* c-Si, complex formed by a substitutional Ga dopant and a substitutional Ga dopant, charge -1, spin 1/2, about D3d symmetry, nucleus: Si with 4 Si at 2.35 to 2.36 Å, 5.87 Å from the atom with the most spin, mean of 6 alike: r2SCAN on HSE06 geometries (remark: the isotropic part lacks core polarization) isotropic ²⁹Si hyperfine coupling a -8.84 MHz, axial ²⁹Si hyperfine coupling b (A∥ = a + 2b) -1.63 MHz